{"compound": "zinc oxide", "space_group": "No. 186", "method": "DFT-r2SCAN", "lowest zone-center optical phonon frequency (negative if imaginary) [cm-1]": 30.59}
{"compound": "K2ThCu2S4", "space_group": "C2/m", "method": "PET-OMat-S+D3(BJ) (machine-learned potential)", "lowest zone-center optical phonon frequency (negative if imaginary) [cm-1]": 74.77}
{"compound": "Ga4NP2Sb", "space_group": "No. 160", "system": "cell parameters taken from Ga4NP2As", "method": "DFT-PBEsol", "lowest zone-center optical phonon frequency (negative if imaginary) [cm-1]": 14.98}
{"compound": "CGeSiSn", "space_group": "No. 9", "system": "at a pressure of 2.5 GPa", "method": "DFT-PBEsol", "lowest zone-center optical phonon frequency (negative if imaginary) [cm-1]": 89.68}
{"compound": "Cd3SSe4Sn2", "space_group": "No. 44", "method": "PET-OMat-S (machine-learned potential)", "lowest zone-center optical phonon frequency (negative if imaginary) [cm-1]": 18.60}
{"compound": "BiNa2O4Y", "space_group": "No. 10", "system": "at a pressure of 5 GPa", "method": "DFT-r2SCAN", "lowest zone-center optical phonon frequency (negative if imaginary) [cm-1]": 66.02, "average electronic part of the relative permittivity": 4.222, "directionally averaged long-wavelength refractive index": 2.055}
{"compound": "ScZr4Al", "space_group": "Cmmm", "method": "PET-MAD-S 1.6 (machine-learned potential)", "lowest zone-center optical phonon frequency (negative if imaginary) [cm-1]": 82.95}
{"compound": "AuCuI4RbTl", "space_group": "No. 5", "method": "DFT-r2SCAN", "lowest zone-center optical phonon frequency (negative if imaginary) [cm-1]": 19.46}
{"compound": "PdPtRuW", "space_group": "No. 47", "method": "DFT-r2SCAN", "lowest zone-center optical phonon frequency (negative if imaginary) [cm-1]": 40.76}
{"compound": "AlMgSi2Y", "space_group": "No. 156", "method": "DFT-HSE06", "lowest zone-center optical phonon frequency (negative if imaginary) [cm-1]": 154.7}
{"compound": "chromium diarsenide", "space_group": "No. 194", "method": "MACE-MPA-0 (machine-learned potential)", "remark": "doubtful: it relaxed to a cell whose proportions differ from the given one's by over 8%", "lowest zone-center optical phonon frequency (negative if imaginary) [cm-1]": 31.67}
{"compound": "MgRhSc", "space_group": "No. 107", "method": "PET-OMat-S (machine-learned potential)", "lowest zone-center optical phonon frequency (negative if imaginary) [cm-1]": 172.4}